First-principles data

Q: What does r2SCAN+U give for orthorhombic Sr$_3$Ni$_2$O$_5$ (strontium nickel oxide) (space group #71)?
A: The density ρ is 5.64 g/cm³ and the E$_{compound}$ − E$_{competing}$ phases is 96 meV per atom.

Task: estimate the r²SCAN result for orthorhombic Nb$_5$W intermetallic (space group #65).
Answer: density ρ 10.22 g/cm³, E$_{compound}$ − E$_{competing}$ phases 13 meV per atom, cohesive energy of the solid 6.69 eV atom⁻¹ and density of states at the Fermi level 1.16 per eV per atom